Calculated properties

In$_2$ZnTi (space group P4/mmm) by PBEsol => elastic constant C33 166.9 GPa, elastic constant C44 56.78 GPa, Poisson's ratio (Hill average) 0.253
CoRu$_2$ (11-20) surface (space group P-6m2), thickness t = 4.0 Å by PET-OMat-S (machine-learned potential) => surface energy 2.86 J/m2
CaMnF6 (space group P312), Bi substituting for Ca, 1 in 6 by PBEsol => net spin moment of the cell 19 μB, largest spin moment on one atom 2.621 μB
SnIn$_2$Pd$_2$RhY$_3$ (space group Amm2) by PBEsol => volume 20.9 Å³/atom
Ba$_3$Se$_2$Po (space group P-3m1), neutral point defect V$_{\mathrm{Ba}}$ (next to 6 Se), supercell of 24 atoms by HSE06 => calculated widest gap near the Fermi level 2.396 eV, calculated gap between filled and empty levels 0.000 eV
Co$_2$HfB$_2$ (space group I4/mmm) by PBEsol => elastic constant C33 439.1 GPa, elastic constant C44 204.1 GPa, Poisson's ratio (Hill average) 0.226, longitudinal speed of sound in a polycrystal 6.887 km/s, transverse speed of sound in a polycrystal 4.096 km/s, elastic Debye temperature 629.0 K
Cu$_2$Si (10-10) surface (space group P-62m), thickness t = 9.9 Å by HISS => density of states within about 0.2 eV of the Fermi level 0.245 states/eV per atom
Al$_7$AgLa$_2$ (space group P4mm) by SCAN+rVV10 => density of states within about 0.4 eV of the Fermi level 0.356 states/eV per atom
Al$_5$In$_3$PAs$_7$ (space group Cm), neutral point defect Al$_{\mathrm{As}}$ (site 7 of 7), supercell size: 48 atoms, reference: pure elements by vdW-DF2 (remark: doubtful: it includes the strain energy of another functional's geometry) => defect formation energy 3.06 eV
Ga$_2$PdCaSi (space group C2) by MS-PBEl => calculated band gap 0.00 eV
Ga$_4$NPAs$_2$ (space group Pmm2), point defect Si$_{\mathrm{P}}$, 1-in-4 replacement by PBEsol => substitution energy 1.45 eV
CuScCaS$_3$ (space group Cmcm), point defect Sb$_{\mathrm{S}}$ (5-fold site), 1-in-18 replacement by r2SCAN (remark: doubtful) => change in volume per atom 2.127 %